First-principles data

* C15 TiCr2: DFT-r2SCAN CIE L* 85, colour parameter a* 1, color parameter b* 4, chroma (C*ab) 4